{"formula": "NaLiMgZrSe4", "sg": "P2/m", "xc": "PBEsol", "harmonic mean of the directional hole effective masses [m_e]": 0.415, "polycrystalline shear modulus in the Voigt-Reuss-Hill approximation [GPa]": 26.73, "VRH Young's modulus [GPa]": 66.85, "frequency of the highest optical mode at Γ in the computed cell [cm-1]": 286.0, "excess enthalpy over a mechanical mixture of P2/m Na₂MgZrSe₄ and P2/m Li₂MgZrSe₄ [meV atom⁻¹]": 18.65, "polycrystalline Poisson's ratio ν (Hill average)": 0.251}
{"formula": "PbB2O3F2", "sg": "P31m", "xc": "LDA", "harmonic mean of the directional hole effective masses [m_e]": 1.701}